We ran ωB97M-V/C-PCM//B3LYP-D4 on the aqueous-phase reaction between HF and Ge(SiH3)4 forming GeF(SiH3)3 and SiH4 (purely implicit solvation in pure water, undissociated molecules at 1 M) (remark: checked against only a few measurements) and found that its ΔG_rxn at 25 °C is -15.0 kJ mol⁻¹.

We ran r2SCAN-D4/SMD//B3LYP-D4 on the aqueous reaction NH2OH + Zn(OH)(OZn(OH)(H2O)2)(H2O)2 → Zn(OH)(ONH2)(H2O)2 + Zn(OH)2(H2O)2 (undissociated molecules at 1 mol/L in pure water, no explicit solvent) (remark: checked against only a few measurements) and found that its ΔG_rxn at 25 °C is 52.3 kJ mol⁻¹.

We ran DLPNO-CCSD(T)/CBS//B3LYP-D4 plus ωB97M-V/SMD solvation on the aqueous reaction HF + H10O7Si5 (SMILES O[Si]1(O)O[SiH2]O[SiH2]O[SiH2]O[SiH2]O1) → SiF(OH)2(OSiH2OSiH2OSiH2OSiH2OH) (purely implicit solvation in pure water, undissociated molecules at 1 M) (remark: checked against only a few measurements; the continuum hydrates HF too weakly) and found that its ΔG_rxn at 25 °C is -6.5 kJ mol⁻¹.

We ran DLPNO-CCSD(T)/CBS//B3LYP-D4 plus ωB97M-V/SMD solvation on the aqueous-phase reaction between NH3 and Si(OH)3(OSiH3) forming Si(OH)3(NH2) and SiH3(OH) (purely implicit solvation in pure water, undissociated molecules at 1 M) (remark: checked against only a few measurements) and found that its ΔG_rxn at 25 °C is 52.0 kJ mol⁻¹.

When the aqueous-phase reaction between H2O2 and Si(OH)3(GeH3) forming H2O and Si(OH)3(OGeH3) (purely implicit solvation in pure water, undissociated molecules at 1 M) is calculated with DLPNO-CCSD(T)/CBS//B3LYP-D4 plus ωB97M-V/SMD solvation (remark: checked against only a few measurements), the ΔG_rxn at 25 °C is -477.1 kJ mol⁻¹.

We ran r2SCAN-D4/SMD//B3LYP-D4 on the aqueous reaction NH3 + Sn(OH)2(CH3)(OSn(OH)2(CH3)) → Sn(OH)2(CH3)(NH2) + Sn(OH)3(CH3) (undissociated molecules at 1 mol/L in pure water, no explicit solvent) (remark: checked against only a few measurements) and found that its ΔG_rxn at 25 °C is 25.1 kJ mol⁻¹.

When the aqueous reaction HF + H7F2N3Si3 (SMILES F[Si]1(F)N[SiH2]N[SiH2]N1) → SiF3(NHSiH2NHSiH2NH2) (purely implicit solvation in pure water, undissociated molecules at 1 M) is calculated with ωB97M-V/SMD//B3LYP-D4 (remark: checked against only a few measurements; the continuum hydrates HF too weakly), the ΔG_rxn at 25 °C is -41.8 kJ mol⁻¹ and the electronic reaction energy ΔE is -81.9 kJ mol⁻¹.

When the aqueous [GeF5]⁻ → [GeF4(OH)]⁻ conversion by H2O with release of HF (purely implicit solvation in pure water, undissociated molecules at 1 M) is calculated with LC-ωPBE-D3(BJ)/SMD//B3LYP-D4 (remark: checked against only a few measurements; the continuum hydrates HF too weakly), the ΔG_rxn at 25 °C is 22.8 kJ mol⁻¹.

We ran ωB97M-V/C-PCM//B3LYP-D4 on the reaction HCl + Al(OH)2(OAlF(OH)(H2O))(H2O) → AlFCl(OH)(H2O) + Al(OH)3(H2O) in water (purely implicit solvation in pure water, undissociated molecules at 1 M) (remark: checked against only a few measurements) and found that its ΔG_rxn at 25 °C is 15.3 kJ mol⁻¹.

We ran LC-ωPBE-D3(BJ)/SMD//B3LYP-D4 on the reaction HF + In(OH)2(OGa(OH)2(H2O))(H2O) → Ga(OH)3(H2O) + InF(OH)2(H2O) in water (purely implicit solvation in pure water, undissociated molecules at 1 M) (remark: checked against only a few measurements; the continuum hydrates HF too weakly) and found that its ΔG_rxn at 25 °C is -9.8 kJ mol⁻¹.

We ran PBE0-D3(BJ)/SMD//B3LYP-D4 on the aqueous reaction SiF2(NH2)2 + H2O → NH3 + SiF2(OH)(NH2) (undissociated molecules at 1 mol/L in pure water, no explicit solvent) (remark: checked against only a few measurements) and found that its ΔG_rxn at 25 °C is -35.7 kJ mol⁻¹.

When the aqueous reaction Si(OH)(CH3)2(OSi(OH)3) + H3PO4 → Si(OH)(CH3)2(OP(O)(OH)2) + Si(OH)4 (purely implicit solvation in pure water, undissociated molecules at 1 M) is calculated with LC-ωPBE-D3(BJ)/SMD//B3LYP-D4 (remark: checked against only a few measurements), the ΔG_rxn at 25 °C is 1.0 kJ mol⁻¹.

We ran ωB97M-V/SMD//B3LYP-D4 on the aqueous-phase reaction between CH3C(O)OOH and GeH(GeH3)(SiH3)2 forming CH3COOH and GeH(GeH3)(SiH3)(OSiH3) (purely implicit solvation in pure water, undissociated molecules at 1 M) (remark: checked against only a few measurements) and found that its ΔG_rxn at 25 °C is -416.0 kJ mol⁻¹ and its electronic reaction energy ΔE is -420.8 kJ mol⁻¹.

We ran PBE0-D3(BJ)/SMD//B3LYP-D4 on the aqueous-phase reaction between SiH2(CH3)(SiH2OH) and H2O forming SiH3(CH3) and SiH2(OH)2 (purely implicit solvation in pure water, undissociated molecules at 1 M) (remark: checked against only a few measurements) and found that its ΔG_rxn at 25 °C is -101.0 kJ mol⁻¹.